Computed values

1. Co2Ni2GeSi3 (Pm), Pt substituting for Co (10-fold site), 1 in 8: GGA-PBEsol lattice constant a 5.236 Å, lattice constant b 3.201 Å, lattice constant c 5.794 Å, mean distance from the doped site to its 10 nearest neighbours 2.549 Å, change in volume per atom 1.875 %
2. Bi2U (P4/nmm), Mg_Bi defect (5-fold site), 25% Mg doping: GGA-PBEsol (remark: not the ground state) lattice constant a 4.495 Å, lattice constant c 8.486 Å, mean distance from the doped site to its 5 nearest neighbours 3.217 Å, change in volume per atom 0.244 %